First-principles data

crystal; symmetry; functional; result
MgThSe₃; Cmcm, No. 63; r2SCAN; "avg. Bader vol. (Mg) 6.1 Å³; avg. Bader vol. (Th) 21.4 Å³; avg. Bader vol. (Se) 31.7 Å³"
Nb₂V₅W₄; P1̄, No. 2; r2SCAN; "plasma frequency ω_p 5.44 eV; v_F,rms 4.14 ×10⁵ m/s; electrical resistivity times electron MFP 7.83 ×10⁻¹⁶ Ω m²; smallest principal plasma frequency 5.00 eV; Drude plasma energy (maximum over directions) 5.82 eV; ρ_0λ along the best axis 6.64 ×10⁻¹⁶ Ω m²"
Cs₃KZn₂H₈; P3̄m1, No. 164; r2SCAN; volume 20.6 Å³ per atom
Rb₂CeAg₂Se₄; C2/m, No. 12; r2SCAN+rVV10; "4p orbital population per Rb atom (occupied states) 6.0; rubidium 4p band centre (filled states only, valence band top at zero) -11.04 eV; 4d orbital population per Ag atom (occupied states) 9.8; silver 4d band centre (filled states only, valence band top at zero) -3.78 eV; 5d orbital population per Ce atom (occupied states) 2.1; 4f orbital population per Ce atom (occupied states) 1.1"
Ta2Se3S; P-6m2; r2SCAN+rVV10; "magnitude of m_s(Ta) with SOC 0.33 Bohr magnetons; total spin moment (SOC included) 1.33 μB per formula unit"
Mn₂Cr(PO₄)₃; C2/c, No. 15; r2SCAN+U; "P–O nearest-neighbor distance 1.49 angstrom; Mn–O nearest-neighbor distance 1.85 angstrom; Cr–O nearest-neighbor distance 1.99 angstrom"
YCuP₂; Fmm2, No. 42; r2SCAN; "plasma frequency ω_p 3.60 eV; v_F,rms 7.22 ×10⁵ m/s; electrical resistivity times electron MFP 30.2 ×10⁻¹⁶ Ω m²; smallest principal plasma frequency 1.29 eV; Drude plasma energy (maximum over directions) 5.56 eV; ρ_0λ along the best axis 13.8 ×10⁻¹⁶ Ω m²"
V₆Mo₅Sn; Immm, No. 71; r2SCAN; "450 nm reflectance 58 %; 550 nm reflectance 57 %; 633 nm reflectance 61 %; 650 nm reflectance 62 %"
La₃CoIn₃Ge₂; P6̄2m, No. 189; r2SCAN; "avg. Bader vol. (La) 23.5 Å³; avg. Bader vol. (Co) 18.5 Å³; avg. Bader vol. (In) 24.7 Å³; avg. Bader vol. (Ge) 28.3 Å³"
K₂Al(CO₃)(PO₄); P2₁/m, No. 11; r2SCAN; E(VB) − E(VB−1) 0.00 eV
Ac₅Mo₂O₁₂; C2/m, No. 12; r2SCAN+U; "6d orbital population per Ac atom (occupied states) 1.0; centroid of the occupied Ac 6d PDOS (E_F = 0) -3.84 eV; 5f orbital population per Ac atom (occupied states) 0.4; centroid of the occupied Ac 5f PDOS (E_F = 0) -3.24 eV; 4d orbital population per Mo atom (occupied states) 3.6; centroid of the occupied Mo 4d PDOS (E_F = 0) -4.74 eV"
Rb₃Sr₂RhO₆; C2/m, No. 12; r2SCAN; "Rh–O nearest-neighbor distance 2.01 angstrom; Sr–O nearest-neighbor distance 2.49 angstrom; Rb–O nearest-neighbor distance 2.76 angstrom"
MgNiF₅; C2/c, No. 15; r2SCAN+U; "Ni–F nearest-neighbor distance 1.79 angstrom; Mg–F nearest-neighbor distance 1.94 angstrom"
α-MnC₂O₄·2H₂O; -; HSE06; calculated energy gap 3.81 eV
KNaZnH4; P21/m; r2SCAN; "hole effective mass along b 1.3 m_0; hole effective mass at 5 degrees from the crystallographic a direction 2.0 m_0; hole mass 5° off the ab-plane normal 29 m_0"
Pd₂AuF₆; C2/m, No. 12; r2SCAN+rVV10; C46 2.2 GPa